DFT results

[r2SCAN+rVV10] CuMg2ScTe4 [I-42m]: magnetic moment per atom = 0.00 Bohr magnetons per atom
[PBEsol] BaAg8 [Imm2], (001) surface: surface formation energy = 0.67 J/m2